Calculated properties

Ho2Ni3Si5 (Ibam) / r²SCAN (remark: 4f moments left out) / magnetization M 0.0 Bohr magnetons per atom
Ga2ZnNi (P4_2/mnm) / r2SCAN, for the best-conducting or the mean polarisation (remark: above a zero of ε1 at 0.54 eV that is too damped to count) / lowest plasmon energy ħω_p (highest-conductivity or averaged polarization) 14.10 eV
Tl3BiF6 (P21/c) / HSE / calculated minimum direct energy gap 4.19 eV
dicopper trioxide (Fdd2), temperature: 900, bands: hse06, carriers: electrons, doping: 19 / AMSET without the carriers' screening of phonons (r2SCAN's bands fitted to HSE06's, with spin-orbit coupling) / electron mobility at 900 K (AMSET) 47 cm² V⁻¹ s⁻¹ / μe (AMSET, 900 K, second-best axis) 50 cm² V⁻¹ s⁻¹ / ratio of POP to total scattering rate for electrons in the pristine crystal at T = 900 K 78 % / Fröhlich scattering rate for electrons in the pristine material at 900 K 23.1 per ps / AMSET carrier mobility at an n-type doping level of 10¹⁹ cm⁻³ and T = 900 K 34 cm² V⁻¹ s⁻¹ / electrical conductivity at an electron concentration of 10¹⁹ cm⁻³ and 900 K (AMSET) 54 S/cm
AcBeSi (P63/mmc) / r²SCAN / shear modulus G 63 GPa / Young's modulus (Y) 148 GPa
WZ gallium(III) arsenide / r²SCAN / magnetization M 0.0 Bohr magnetons per atom
Cd3HgSe4 (I-42m) / r2SCAN+rVV10 / formation energy from the elements -0.6 eV/atom
AlSiCN (Pmn21) / HSE / calculated minimum direct energy gap 4.78 eV / density 3.25 g/cm³ / formation energy with respect to competing phases 49 meV per atom
Be2SiTe4 (I-4), (105)-oriented surface / r2SCAN+rVV10 (remark: may be polar) / E_surf 0.6 J/m2
SnNaK3 (I-43m) / r²SCAN / density 1.52 g/cm³ / formation energy with respect to competing phases 53 meV per atom / crystal binding energy relative to isolated atoms 1.49 eV/atom / DOS(EF) 0.32 per eV per atom
Ag2Ni3Mn3FePdAs2O24P4 (C2) / r²SCAN / largest site-resolved magnetic moment 4.21 μ_B / Js 0.00 T / energy of the lowest non-ferromagnetic order relative to the ferromagnetic state -18 meV per magnetic atom
nitrogen(III) fluoride (I-43d) / r2SCAN+rVV10 / volume per atom 14 Å^3/atom
Si2AsP (P-6m2) / HSE / calculated minimum direct energy gap 2.22 eV
VNbTiO6 (P2_1) / HSE06, on the structure from r2SCAN / electronic contribution to the dielectric constant 5.83
ZnIrZrCa7 (Cmcm), wavelength: 633, thickness: 10 / r2SCAN, from the optical spectrum / free-carrier plasma frequency ωp 2.00 eV
HfW2O8 (C2/c) / Meep, on r2SCAN+U with the gap of HSE06 / WGP ER (λ = 193 nm) 36.9 dB / wire-grid polarizer transmittance at 193 nm 24 %
V8O10CF8 (P-1) / r2SCAN+U / calculated band gap 1.1 eV
WFeRa2O6 (I4/mmm) / r2SCAN+U / density 9.17 g/cm³ / formation energy with respect to competing phases -18 meV per atom
Y4Si3 (I-43d), (211)-oriented surface / r²SCAN / E_surf 1.3 J/m2
Mo2MgN3 (P6_3/mmc) / r²SCAN / volume per atom 10 Å^3/atom
Sn2MgO5 (Cmcm) / HSE / volume per atom 13 Å^3/atom
Pd6TeS8 (Fm-3m) / HSE / calculated band gap 0.4 eV
MgAg3Ga2 (Pmmn) / r²SCAN / shear modulus G 26 GPa / Young's modulus (Y) 69 GPa
AlNb2O6 (P42/mnm) / r²SCAN / largest site-resolved magnetic moment 0.22 μ_B / Js 0.00 T / energy of the lowest non-ferromagnetic order relative to the ferromagnetic state -5 meV per magnetic atom
ZnK4O3 (Cc), (001)-oriented surface / r²SCAN (remark: perhaps lowered by a distortion) / E_surf 0.3 J/m2
Ga5P3Se3 (Pmc2_1), wavelength: 430, thickness: 400, diameter: 20, bias: 0.8, gap: HSE06, bands: semilocal, shift: 0.07 / HSE06, with r2SCAN's spin-orbit correction and a shift set by hand (remark: with an input set by hand) / calculated bandgap of the photodiode absorber 2.13 eV
CdHgP4 (Pc) / r²SCAN / shear modulus G 31 GPa / Young's modulus (Y) 80 GPa
SnNi2Ti2 (P4_2/mnm) / r²SCAN / formation energy from the elements -0.5 eV/atom
TiNiPt2 (P4/mmm), (110) surface, no spin / r²SCAN / work function φ 4.4 eV
PbSb2Te4 (R-3m) / rev-vdW-DF2 / formation energy from the elements -0.2 eV/atom
Re4MoN3 (P-6m2) / the RPA on the rivals' mixture (on r2SCAN's orbitals) / RPA energy relative to competing phases 97 meV per atom
HgPdAc2 (Fm-3m) / r²SCAN / shear modulus G 16 GPa / Young's modulus (Y) 43 GPa